DFT results

Calculations on Hg₂InAs₂Se₆ (P4̄2c) with r²SCAN+rVV10 yield a mass density of 5.90 g/cc and a cohesive energy (E_coh) of 2.64 eV/atom.
With r²SCAN+U+rVV10, we obtain for MnCrHfO₇ (R3̄) a mass density of 5.36 g/cc and an energy relative to competing phases of 48 meV atom⁻¹.
With r²SCAN+rVV10, we obtain for CsNaAl₂Te₂S₂ (C2/c) a mass density of 3.39 g/cc, an energy relative to competing phases of 64 meV atom⁻¹ and a cohesive energy (E_coh) of 3.72 eV/atom.
Calculations on MnNi8Ga7 (Pmmm) with r2SCAN yield a mass density of 8.78 g/cc, an energy relative to competing phases of 34 meV atom⁻¹, a cohesive energy (E_coh) of 4.14 eV/atom and a DOS at EF of 0.46 per eV per atom.